Simulation summary

* CaAtBr [C2/m]: r²SCAN+rVV10 average net Bader charge per Ca atom 1.53 e, average net Bader charge per At atom -0.72 e, average net Bader charge per Br atom -0.80 e
* Bi₂Ca₃Te₆ [R3̄m]: GW (G0W0 from r²SCAN) theoretical band gap 1.5 eV
* AsAu₄Ba₂Ge₃ [P4̄m2]: r²SCAN absolute value of the nuclear quadrupole coupling constant of arsenic 77.7 MHz, max. NQR freq. (As) 38.9 MHz
* AgVF5 [C2/c]: r²SCAN+U hole effective mass at 3° from [101] 2.0 m₀, hole effective mass at 2° from [101̄] 2.4 m₀
* F₆NaOs [Fm3̄m]: r²SCAN Os 5d orbital occupancy per atom 4.9, DOS-weighted average of E − E_VBM over occupied Os 5d states -4.39 eV, F 2p orbital occupancy per atom 5.5, DOS-weighted average of E − E_VBM over occupied F 2p states -3.99 eV
* Ac₂CuRbS₄ [Cmcm]: r²SCAN+rVV10 E above hull 27 meV/atom, atomization energy per atom 5.04 eV atom⁻¹, D_calc 5.38 g/cc, formation energy E_f calculated with spin–orbit coupling (SOC) -1.923 eV atom⁻¹
* F₈KZr₂ [C2/m]: r²SCAN normalized volume derivative of the magnetic moment, (V/M)(dM/dV) 0.07, bulk modulus (K) 83.3 GPa
* Au₂BiGa [R3̄m]: r²SCAN hyperbolic window width 0.00 eV, average interband ε₂ between 800 and 2500 nm 53
* Mg₃NZr₃ [Fd3̄m]: r²SCAN number of interstitial electrons per formula unit 1.05
* Cs₂F₆TlV [R3̄m]: r²SCAN+U V_zz(V) 8.48 ×10²¹ V/m², EFG asymmetry (V) 0.00, absolute value of the nuclear quadrupole coupling constant of vanadium 10.7 MHz, max. NQR freq. (V) 2.28 MHz, V_zz(F) 5.90 ×10²¹ V/m², EFG asymmetry (F) 0.32
* Zr3PS3 [I4132]: HSE theoretical minimum direct band gap 0.54 eV, theoretical band gap including spin-orbit coupling 0.22 eV, theoretical spin-orbit-corrected direct band-gap energy 0.54 eV
* Y₂Zn₃ [Fdd2]: r²SCAN DOS(E_F) 0.87 per eV per atom
* Al₃Sc₂Si₂ [C2/m]: r²SCAN average interband ε₂ between 800 and 2500 nm 32
* MgGa2GeO6 [C2/c]: r²SCAN average net Bader charge per Mg atom 1.78 e, average net Bader charge per Ga atom 1.98 e, average net Bader charge per Ge atom 2.43 e, average net Bader charge per O atom -1.36 e
* In₅La₃Pd [P6̄2m]: r²SCAN real permittivity ε′ at 633 nm -2.0, imaginary part of the relative permittivity at 633 nm 26
* K₂S₆Sc₂Ti [C2/m]: r²SCAN K 3p orbital occupancy per atom 6.0, DOS-weighted average of E − E_VBM over occupied K 3p states -13.48 eV, Sc 3d orbital occupancy per atom 1.6, Ti 3d orbital occupancy per atom 2.5, S 3p orbital occupancy per atom 4.9, DOS-weighted average of E − E_VBM over occupied S 3p states -2.16 eV